Simulation summary

Crystal, Symmetry, Case, Theory, Remark, Result
bare TiN(100), -, "surface Ti atom (bonded to 5 N, and to N of the adsorbate; level with the adsorbate-free surface's top heavy atom) beside intact adsorbed Sn(NMe2)4, coverage 0.86 per nm²", PBEsol ΔSCF on r2SCAN+rVV10 geometries, "its lab check passed, but had no case like this; at best metastable, as a reacted form is lower", Ti 2p3/2 relative binding energy (substrate line set to zero) 0.17 eV
bare Ir(111), -, "band of the symmetric C-H stretch of CH3 bonded to C (2 modes per cell) at the reacting site after the step ZnEt* → Zn* + Et* (earlier: ZnEt2 dissociates at its bond to Et), 1.0 nm² cell", GGA-PBEsol, the product may have lower forms, mean bond distance of the stretching bonds 1.111 Å
amorphous In-Zn oxide (In:Zn = 5:1), -, "O atom (of a hydroxyl; neighbours In at 2.26 Å (which has 6 O), In at 2.32 Å (5 O), In at 2.41 Å (6 O); H at 0.990 Å; 0.99 Å from the defect) at interstitial H (charge +1; as a hydroxyl; nearest metals In at 2.6 Å, In at 2.7 Å, In at 2.9 Å, In at 3.0 Å and In at 3.2 Å), 1 eV broadening, energy scale calibrated to ZnO's measured peak", LAK with a full core hole on r2SCAN geometries, such values missed their lab check; a learned potential made the glass, "oxygen K-edge photoabsorption onset (defined by σ reaching 0.25 Mb) 532.96 eV; O K-edge XAS intensity-weighted average energy (IWAE, 528–548 eV) 539.03 eV; O K-edge XANES peak energy (peak 1 of 3) 534.9 eV; O K-edge XAS peak position (peak 2 of 3) 536.5 eV; O K-edge absorption peak energy (3rd of 3 peaks) 539.2 eV"
bare amorphous Al2O3, -, "one impact of a neutral 25 eV Ar atom, incident along the normal, on a line that passes 0.83 Å from O 1.5 Å below the top and 1.21 Å from Al 1.9 Å below the top, slab at 0 K, depths below the host's highest atom, negative above it", r2SCAN molecular dynamics, "one trajectory, not a mean; a learned potential made the glass", depth coordinate of the projectile at time 1.2 fs -1.77 Å; depth coordinate of the projectile at time 7.1 fs -1.12 Å; depth coordinate of the projectile at time 13.1 fs -0.47 Å; depth coordinate of the projectile at time 19.7 fs 0.16 Å; depth coordinate of the projectile at time 21.2 fs 0.29 Å; depth coordinate of the projectile at time 30.4 fs 0.82 Å
cubic perovskite O₃SrTi, -, Re replacing Sr, HSE, "spin-orbit coupling matters here, and is left out; less sure for a partly filled d or f shell; the host's gap is unsure", (+4/+2) transition level above the valence band 2.41 eV; (+4/+2) transition level below the conduction band 0.92 eV; (+2/+1) double donor level above the valence band 3.07 eV; (+2/+1) double donor level below the conduction band 0.26 eV
Ta4N5, I4/m, Na on Ta's site, RPBE on r2SCAN geometries, not checked against measurements, "Na impurity formation energy, referenced to bulk Na and bulk Ta 1.80 eV"
wurtzite GaN, -, "Fe–vacancy defect pair (Fe_Ga–V_N), in its lowest form at each charge", HSE, not checked against measurements, "E_f(strained) − E_f(unstrained) for q = -1 at E_F = E_VBM, hydrostatic ΔV/V_0 = -1.5% -92 meV; E_f(strained) − E_f(unstrained) for q = -1 at E_F = E_VBM, hydrostatic ΔV/V_0 = +1.5% 76 meV; change in defect formation energy at -2% biaxial strain in the (001) plane for charge state -1, with the Fermi level at the VBM -64 meV; change in defect formation energy at +2% biaxial strain in the (001) plane for charge state -1, with the Fermi level at the VBM -194 meV; formation energy at -1% strain under [100] uniaxial stress relative to the unstrained crystal, charge state -1, energetically most favourable orientation, Fermi level at the valence band maximum -45 meV; formation energy at +1% strain under [100] uniaxial stress relative to the unstrained crystal, charge state -1, energetically most favourable orientation, Fermi level at the valence band maximum -44 meV"
hexagonal La₂O₃, -, "Y–O defect pair (Y_La–Oᵢ), charge 0, at a 6-fold site of O, C1 symmetry, atom: the defect's O, with 1 O, 1 Y and 3 La as neighbours", r²SCAN, -, largest wavenumber from the one-atom partial Hessian (rest of the lattice frozen) 687 cm^-1; Einstein-oscillator wavenumber ν̃_E for one atom vibrating along its second-stiffest axis in an otherwise rigid lattice 359 cm^-1; single-atom vibrational frequency in the softest direction with all other atoms frozen 288 cm^-1
bare Cu(111), -, "N atom (bonded to 3 C and Al) of intact adsorbed AlH3(NMe3), coverage 1.14 per nm²", RPBE ΔSCF on r2SCAN+rVV10 geometries, "not checked against measurements; at best metastable, as a reacted form is lower; the hole is probably overscreened in this small cell", "core-level N 1s binding-energy shift (relative to N bonded to 3 C and Al in gaseous AlH3(NMe3), after adding the adsorbate-free surface's work function) -0.42 eV"
Zr_Ga-doped α-Ga₂O₃ (R-3c) at 3.12% Ga-site occupancy (1.3×10^21 cm^-3), -, "periodic array of neutral dopants, at the undoped r2SCAN lattice, no spin-orbit coupling", HSE06 on r2SCAN geometries, not checked against measurements, average energy above the valence band maximum of the Zr d level in the conduction band 6.73 eV; conduction-band Zr d-level bottom (VBM set to zero) 6.63 eV; Zr d-level top in the CB (relative to VBM) 6.85 eV; electron occupancy of the resonant Zr d level in the CB 0.0 %; Zr contribution to the Zr d-derived level in the conduction band 62 %
surface-hydroxylated m-HfO₂(001) (7.6 OH_br/nm²), -, "surface Hf atom (bonded to 6 O, and to O of the adsorbate; 1.1 Å below the adsorbate-free surface's top heavy atom) beside reacted hexafluoroacetylacetone (enol) (split into C5HF6O2 (on Hf) and H (on O)), coverage 0.95 per nm²", HSE06 ΔSCF on r2SCAN+rVV10 geometries, "its lab check passed, but had no case like this; other products may be lower; less sure for a transition metal in a compound", Hf 4f7/2 relative binding energy (substrate line set to zero) 0.50 eV
"beryllium-doped ZnO, hexagonal BN-like polymorph with planarity enforced, 25% cation-site doping", -, "clamped to the wurtzite phase's (0001) plane at +1% biaxial strain, one quasi-random Zn36Be12O48 cell", r2SCAN+rVV10, -, "Q_Bader(Zn), mean 1.30 e; Q_Bader(Be), mean 1.76 e; Q_Bader(O), mean -1.42 e"